bare NiAl(110) surface, Mo atom (bonded to 6 F, and to Ni of the surface) of intact adsorbed MoF6, coverage 1.08 per nm²
functional: RPBE ΔSCF on r²SCAN+rVV10 geometries
remark: not checked against measurements; partly dissociated, with a bond stretched by over 18%; about the mean of a spin-split line; less sure for a transition metal in a compound
XPS chemical shift of Mo 3d5/2 vs. Mo bonded to 6 F in MoF6(g) (adsorbate-free surface work function added): -8.44 eV

bare germanium (001) wafer surface, 2×1 reconstructed, reaction B (second layer) + Ge (top layer) → B (top layer) + Ge (second layer) (direct exchange between the top two layers; the two bonded atoms swap places directly, with no adatom or vacancy to help), 2.56 nm² cell
functional: rev-vdW-DF2//r²SCAN+rVV10
remark: not checked against measurements; a bare dimer is flat rather than buckled in some state
activation energy barrier (E_a): 1.87 eV
activation energy for the back reaction: 1.56 eV

(0001) surface of LaF3, reaction La(hfac)3* → La vacancy + La(hfac)3(g) at a top La atom (originally bonded to 9 F), 1.33 nm² cell
functional: rev-vdW-DF2//r²SCAN+rVV10
remark: not checked against measurements; a state may be metastable; crowded by its periodic images
E_des of the etch product: 3.82 eV

Al3Ru2 (space group I4/mmm), Cl_i diffusion, at the highest saddle for diffusion in three dimensions, Cl next to 4 Al and 2 Ru
functional: r2SCAN meta-GGA
ħω of Cl (softer of two modes perpendicular to the path, fixed host): 48 meV
energy ħω of the higher of the two Cl modes transverse to the diffusion path (frozen lattice): 64 meV

amorphous SiO2 surface bearing 4.1 OH groups per nm², reaction O-[C5H13O2Si]* + Hf(OtBu)4 → O-Hf(OtBu)3* + [C5H13O2Si]OtBu (Hf(OtBu)4 = tetrakis(tert-butoxo)hafnium) at a full inhibitor layer of trimethoxy(propyl)silane (bound by Si(nPr)(OMe)3 + H* → SiC5H13O2* + CH4O; 2.8 per nm²), less one molecule per cell,, 1.45 nm² cell
functional: r²SCAN+rVV10
remark: not checked against measurements; an unconfirmed saddle; one patch of a glass that a learned potential made; the slab has a lower form
ΔE‡ relative to the separated reactants: 1.27 eV

bare wurtzite ZnO(10-10), ordered monolayer of the thiol C12H26S (R-SH → RS* + H*, R = dodecyl, H* on a surface anion), 4.47 molecules per nm², 3 per cell
functional: BEEF-vdW on rev-vdW-DF2 geometries
remark: not checked against measurements
reaction energy per molecule relative to the uncoated surface and gas-phase molecules (negative = favorable): -2.23 eV

•Si≡N3 defect near the interface of Si3N4 on polar-face Al0.25Ga0.75N, 1.0 Å into the amorphous Si3N4 from interface 2, the N face, (000-1), of Al0.25Ga0.75N against Si3N4, total charge 0, reaction: Si• + HF → Si-F + H
functional: HISS
remark: one path at one site in one model; the released atom ends up bonded, not free; the start is hardly a minimum; not checked against measurements
ΔE‡ (forward): 0.02 eV

layer of adsorbed CHC on aluminum-terminated Al3Ti (110), 1.4 nm² cell
functional: optB88-vdW//rev-vdW-DF2
remark: not checked against measurements; the surface itself rearranges; lies above a mixture of thinner and denser layers in rev-vdW-DF2
adsorbate formation energy averaged over the layer, 2.9 nm⁻², with chemical potentials set by CH4(g) and H2(g): 2.92 eV